First-principles data

With GGA-PBEsol, we obtain for RuB2-type OsB₂ a formation energy of -0.23 eV per atom.